{"formula": "Ti diffusion along the Σ7 (21-30)[0001] symmetric tilt grain boundary in hcp Ru", "xc": "PBEsol", "remark": "the same calculation in r2SCAN missed its lab check; may depend on the cell's width", "E_m of the Ti interstitial/interstitialcy along [0001] [eV]": 1.68, "E_m of the Ti interstitial/interstitialcy along [4-510] [eV]": 4.06}